Calculated properties

Calculations on NiCoScF7 (space group Pna21) with r2SCAN+U+rVV10 yield a ρ of 4.46 g/cm^3 and an energy above the convex hull of competing phases of 11 meV per atom. With r2SCAN+rVV10, we obtain for Cu2Sn2O5 (space group P1) a ρ of 6.67 g/cm^3, an energy above the convex hull of competing phases of 81 meV per atom, an E<sub>coh</sub> of 4.67 eV per atom and a total DOS at the Fermi energy of 0.06 per eV per atom.